Computed values

compound  space group  functional  density ρ [g/cm3]  energy above the convex hull of competing phases [meV per atom]  atomisation energy per atom [eV atom⁻¹]
Na$_2$AuAs  Cmcm, no. 63  r2SCAN meta-GGA  5.88  -76  2.70